First-principles data

Pt₂Si₂S₃O₃ (#8) was studied in MACE-MPA-0 (machine-learned potential) (remark: doubtful: it includes the strain energy of another functional's geometry), where its energy of mixing from PtSiS3 and PtSiO3 in the C2/m structure equals 64.66 meV/atom.